Computed values

With r2SCAN on r2SCAN+rVV10 geometries, we obtain for a surface Si atom (bonded to 4 O; 2.1 Å below the surface's top heavy atom; one of 2 alike) of amorphous SiO2 with 4.1 Si-CH3 per nm² (remark: one small patch, and a learned potential made the glass) a ground-state Bader charge of Si of 3.22 e, a Q_Bader of Si (final state, incl. core-hole charge) of 3.48 e and an initial-state Si 2p3/2 CLS range over like atoms (max − min) of 0.08 eV. With r2SCAN+rVV10, we obtain for the reaction O-AlEt2* + H2O → O-AlEt(OH)* + C2H6 (co-reactant's ligand exchange; following O-H* + AlEt3 → O-AlEt2* + C2H6; the grafted Al is bonded to one O and one OH of the surface) on a-InGaZnO4 surface, OH coverage 6.9 nm⁻² (1.16 nm² slab cell) (remark: one patch of a glass that a learned potential made; the reference surface relaxed to a lower form) a transition-state interatomic distance of the Al–O bond made in the reaction of 1.76 Å, a transition-state interatomic distance of the H–O bond made in the reaction of 0.98 Å, a transition-state interatomic distance of the H–C bond made in the reaction of 1.43 Å, a transition-state interatomic distance of the O–H bond broken in the reaction, smaller of two values of 1.22 Å, a TS bond length of the longer of the two O–H bonds that are cleaved of 1.92 Å and a transition-state interatomic distance of the Al–C bond broken in the reaction of 2.13 Å.